DFT results

Y8PtSe3S4 (R-3m) by DFT (r2SCAN) => principal component of the electric field gradient at the selenium site -3.89 ×10²¹ V/m², EFG asymmetry parameter η at the Se site 0.75